[DFT (r2SCAN)] Ag at the Σ11 (113)[1-10] symmetric tilt grain boundary in fcc Ir, one solute atom per 0.86 nm² (remark: not checked against measurements): free-surface segregation energy, ΔE_seg^FS, relative to substitutional solute in bulk Ir, with the solute where cleavage leaves it (negative = segregation favored) = -1.79 eV